At the r2SCAN with HSE06 band edges + a polaron self-interaction correction level, Ca on Si's site in Si2CN4 in Aea2 (remark: the host's gap may be too narrow) shows an E(−1/−2) - E_VBM of 2.32 eV and an E_CBM - E(−1/−2) of 3.45 eV. At the r2SCAN+rVV10//rev-vdW-DF2 level, AlH3I_ads + Cu_ads → AlH2I_ads + CuH_ads on the η2-CuAl(001) surface (axes b < c < a) terminated by both Al and Cu (remark: this method puts whole depositions too far uphill) shows a reaction energy with each species adsorbed separately of -0.40 eV. At the r²SCAN level, an aluminum–carbon defect pair (Al_C–C_i) in cubic diamond (carbon) (charge -2, Cs symmetry, local vibrational mode: the 2nd highest of 5 found about its light atoms) (remark: the defect has a further local mode, which wasn't calculated) shows a harmonic frequency of 1610 1/cm and a harmonic vibrational wavenumber after ¹²C → ¹³C isotopic substitution of the defect's C of 1577 1/cm. At the r2SCAN + one-dimensional multiphonon theory with HSE06 coupling level, vanadium on the yttrium site in cubic yttrium oxide in Ia-3, no. 206 (6-coordinate Y site, mean Y–O bond length 2.28 Å, spin-only moments 2 μB (charge 0) and 3 μB (charge -1)) (remark: the host also self-traps holes; from an extrapolated curve; other routes probably dominate; such values missed their lab check badly, and real capture can be far faster) shows a hole trapping cross-section at 300 K, direct multiphonon mechanism, trap charge -1 before capture of 4.2e-24 cm². According to RPBE//r2SCAN+rVV10, the etch step (*CH2)SiF3 + HF(g) + H2O(g) → *CH3 + H2O(g) + SiF4(g) (HF breaking the last Si-C back bond, with H2O as the proton's relay) on OH-terminated SiO2(101) (α-cristobalite, single silanols, 4.9 OH nm⁻²) (1.63 nm² surface cell) (remark: not checked against measurements) has an E(slab with both reactants co-adsorbed) − E(slab) − ΣE(isolated molecules) of -0.90 eV, a reaction energy from separated reactants to separated products of -1.28 eV, a reaction energy from separated reactants to adsorbed products of -1.23 eV and an E_des (both gaseous products together) of -0.05 eV. According to B3LYP-D4/C-PCM, the second transition state in the aqueous oxidation of the Si-H bond of Si(SiH3)2F-H (a cluster model of silicon) by peracetic acid with HF (3 further explicit waters, etchant at 1 mol/L, its parts already together, multistep oxidation; at this point: H-O forms, Si-H breaks, O-O breaks and 2 H transfers) has a silicon–hydrogen separation along the bond to the leaving group of 1.591 Å and an absolute value of the imaginary frequency of 553 1/cm. According to HSE06 on r2SCAN geometries, a Ga atom (bonded to 4 O; 2.78 Å from the defect) at an O vacancy holding one H (charge -1; as H on metal; the missing O was bonded to 3 In and 1 Ga; nearest metals Ga at 2.0 Å, In at 2.3 Å, In at 2.3 Å, In at 2.4 Å and Ga at 2.8 Å) in amorphous In-Ga-Zn oxide (In:Ga:Zn = 2:3:1) (remark: such values missed their lab check; a learned potential made the glass; it may ionize in a larger cell; metals trap two of the electrons, and in HSE06 such forms are almost never as stable as charge +1; includes a lasting rearrangement of the glass) has a ⁷¹Ga NMR quadrupolar coupling parameter C_Q of -12.4 MHz. At the GGA-PBEsol level, S interfacial diffusion along the coincidence boundary between Ir(111) and 3C-SiC(111) terminated by Si (commensurate 4:3 interface supercell, rotated 30°, SiC strained 1.9%/1.9%) (remark: the same calculation in r2SCAN missed its lab check; an idealized interface) shows a relative stability of substitutional S (energy above the lowest-energy S state there) of 0.00 eV, an energy of the S_Ir–v_Ir pair above the most favourable S configuration there of 0.64 eV and a S interstitial(cy) energy relative to the S ground-state configuration there of 1.61 eV. According to HSE06 ΔSCF, a Hf atom (bonded to 6 O at 1.95 to 2.32 Å; 2.7 Å from the defect's centre; 1.3 Å into the orthorhombic Hf0.5Zr0.5O2 from the interface) at an O vacancy (charge +2; 3.0 Å into the orthorhombic Hf0.5Zr0.5O2 from the interface) in a stack of orthorhombic Hf0.5Zr0.5O2(100) on amorphous SiO2 (remark: atoms' shifts narrowly missed their lab check; one small model of the interface; the alloy is an ordered stand-in; the frozen core made Hf's shifts 21% too large in test molecules) has a chemical shift of the Hf 4f line relative to its mean in defect-free orthorhombic Hf0.5Zr0.5O2 of 0.20 eV. At the CCSD(T)//ωB97X-D3(BJ) level, the gas-phase dissociative ionization e⁻ + PdCp(OH) → Pd(OH) + Cp⁺ + 2 e⁻ (remark: not checked against measurements; a ground state's spin is unsure) shows an Eth (thermochemical, 0 K) of 10.82 eV. According to r²SCAN, an O atom (bonded to 3 In; 4.00 Å from the defect) at interstitial H (charge +1; as a hydroxyl; nearest metals Ga at 2.4 Å, In at 2.6 Å, In at 2.7 Å, In at 2.8 Å and In at 3.1 Å) in amorphous In-Ga oxide (In:Ga = 3:1) (remark: not checked against measurements; a learned potential made the glass; without the cell's charged background, about 0.2 eV higher per unit of positive charge; with the core hole its sign may differ) has an initial-state O 1s core-level shift (CLS) from the mean O binding energy in the defect-free film of -0.43 eV and an O 1s binding energy shift without final-state effects, relative to the same atom in the absence of the defect of 0.03 eV. According to ωB97M-V//r2SCAN+rVV10, the reaction O-AlEt2* + OH → O-AlEt(OH)* + Et (ligand's substitution by a radical; following O-H* + AlEt3 → O-AlEt2* + C2H6; the grafted Al is bonded to one O and one OH of the surface) on hydroxylated α-Al2O3(0001), with 15.3 bridging OH per nm² (1.37 nm² cell) (remark: not checked against measurements) has a reaction energy from separated reactants to separated products of -2.45 eV. At the r²SCAN level, threefold-coordinated Si with back bonds to one Ge, one O and one Si near the interface of HfO2/SiO2 on Si-strained Si0.5Ge0.5(001) (0.7 Å into the Si0.5Ge0.5 from interface 1, the upper (001) face of Si0.5Ge0.5 against SiO2, total charge 0, reaction: among the atoms of Si• + H2S, a step that breaks Ge-Si, Hf-S and S-H and forms Si-H and Si-S) (remark: one path at one site in one model; a more direct path may be much lower; only H's modes are counted, with one too many at the saddle; not checked against measurements) shows a zero-point energy contribution to the forward reaction barrier for hydrogen (¹H) of -0.102 eV, a zero-point correction to the forward migration or reaction barrier for ²H of -0.072 eV, a ZPE correction to the reverse activation energy (H) of -0.085 eV, a zero-point contribution to the barrier of the back reaction with deuterium of -0.060 eV, a zero-point energy contribution to ΔE of reaction, with hydrogen of -0.017 eV and a reaction ZPE change, products minus reactants, with D of -0.012 eV. According to LC-ωPBE-D3(BJ)/SMD//B3LYP-D4, the aqueous cleavage of the Ga-O bond of Ga(OH)2(H2O)-OSn(OH)3 (a cluster model of an oxide of In, Ga, Zn or Sn, such as IGZO or ITO) by HF with H3O⁺ (3 further explicit waters, etchant at 1 mol/L, its parts already together, a path on which the metal first binds the new group) (remark: this method missed its lab check; includes the metal's uptake of water; the metal may hold too few waters; forms with a further bridge, which can be much lower, were left out) has a Gibbs energy change ΔG for forming the prereaction complex from the separated reactants at 25 °C of -98.2 kJ mol⁻¹, a Gibbs free energy of the first transition state (Ga-F bond formation and 2 H transfers) relative to the separated reactants at 25 °C of -71.8 kJ mol⁻¹, a Gibbs free energy of the intermediate (bond intact, new non-water ligand on the metal) relative to the separated reactants at 25 °C of -120.8 kJ mol⁻¹, a relative Gibbs energy of TS2 (Ga-O cleavage and H transfer, 25 °C, separated reactants = 0) of -70.9 kJ mol⁻¹ and a product-complex free energy at 25 °C, referenced to the free reactants of -106.1 kJ mol⁻¹. At the ωB97M-V//r2SCAN+rVV10 level, the reaction In* + 3 F* + 2 Si(CH3)3(OCH3)(g) → In vacancy + InF(OCH3)2(g) + 2 SiF(CH3)3(g) at a top In atom (originally bonded to 3 O and 3 F) on fluorinated bixbyite In2O3(111) with 3.4 F/nm² (1.78 nm² surface cell) (remark: r2SCAN+rVV10 missed its lab check on which materials etch) shows an overall reaction energy per removed atom of 6.29 eV. At the r2SCAN on r2SCAN+rVV10 geometries level, reacted NF3 (split into FN (on Cu) and 2 × F (on Cu)) on bare Cu(100) slab (surface coverage 0.99 nm⁻²) (remark: other products may be lower) shows a Φ_(surface+adsorbate) of 5.49 eV. At the r2SCAN-D4/SMD//B3LYP-D4 level, the reaction H2O2 + Hf(OH)3(OHfF2(OH)) → HfF2(OH)(OOH) + Hf(OH)4 in aqueous solution (pure water as a continuum only, non-dissociated solutes at 1 mol/L) (remark: checked against only a few measurements) shows a ΔG of reaction (25 °C) of 4.5 kJ mol⁻¹. According to r²SCAN, mode I cleavage on (111) in cubic CuBe in Pm-3m, no. 221 (cleaved between atomic layers 0.77 Å apart, one surface Cu-terminated and the other Be-terminated) has a decohesion energy without relaxation at a separation of 1.4 Å beyond the equilibrium interplanar spacing of 3.276 J/m², a decohesion energy without relaxation at a separation of 1.9 Å beyond the equilibrium interplanar spacing of 4.030 J/m², a decohesion energy without relaxation at a separation of 2.6 Å beyond the equilibrium interplanar spacing of 4.599 J/m², a decohesion energy without relaxation at a separation of 3.6 Å beyond the equilibrium interplanar spacing of 4.905 J/m² and an energy per unit area to pull the two halves far apart without relaxation of 5.014 J/m². At the HSE level, tantalum at an interstitial site (Ta_i) in β-silicon nitride (N↑ − N↓ equivalent to 3 μB at q = +2 and 2 μB at q = +1) (remark: from an extrapolated curve; such barriers missed their lab check, and real ones can be far lower) shows an electron capture barrier Eb (classical, CCD, initial charge state q = +2) of 2.19 eV. At the PBEsol on rescaled r2SCAN geometries level, an additional He atom in a-WSi2 (in one cell, at the most stable site, with nearby atoms Si 2.41, Si 2.53, Si 2.55, Si 2.69, Si 2.70, Si 2.71, W 2.95, W 3.05, W 3.32, W 3.44, W 3.50 Å away, without zero-point energy) (remark: not checked against measurements; a most stable site has a host atom moved to another place, and a lower one may have been missed; a learned potential made the glass) shows a solution energy at the most stable site per atom, relative to He gas of 1.24 eV. At the ωB97M-V//ωB97X-D3(BJ) level, the gas-phase dissociation PMe2(tBu)⁺ → PMe2⁺ + tBu (remark: not checked against measurements) shows an E_diss at 0 K of 3.05 eV. According to PBEsol on r2SCAN geometries, interstitial Na in Ta5N6 in P63/mcm (remark: not checked against measurements) has a dissolution energy of Na, referenced to bulk Na of 0.51 eV. According to r²SCAN, an In atom (with a share of the trapped electrons; neighbours O at 2.11, 2.11 and 2.24 Å; nearest metal In at 2.91 Å; 3.6 Å from the defect) at an O vacancy holding one H (charge -1; as H on metal; the missing O was bonded to 1 In and 2 Ga; nearest metals Ga at 1.9 Å, Ga at 1.9 Å, Zn at 3.0 Å, Ga at 3.1 Å and Ga at 3.2 Å) in amorphous oxide with a metal composition of In:Ga:Zn = 1:2:1 (remark: a learned potential made the glass; it may ionize in a larger cell; metals trap two of the electrons, and in HSE06 such forms are almost never as stable as charge +1; includes a lasting rearrangement of the glass) has a s-electron gain inside the atomic sphere vs. the same atom with no defect of 0.23. According to RPBE, Zn at the Ir(111)/TaN(0001) coincidence interface with Ta-terminated WC-type TaN (one solute atom per 1.02 nm², with TaN strained 2.7% and 2.7% to fit a 16:13 surface-cell match at 13.9° rotation) (remark: the same calculation in r2SCAN missed its lab check; an idealized interface, with no sites tried inside the TaN; the conductor would break within itself first) has a Rice-Wang change in work of separation per solute atom, solute on the Ir fracture surface (negative if embrittling) of -0.57 eV.